Computed values

Within r2SCAN+rVV10//rev-vdW-DF2, the reaction HiPr-amd* → iPr-amd* + H* on Al/Cu-terminated η2-CuAl(001) (axes b < c < a) (HiPr-amd: N,N'-diisopropylacetamidine, iPr-amd: N,N'-diisopropylacetamidinate) (remark: not checked against measurements) is found to have a ΔrE for separately adsorbed species of -0.45 eV.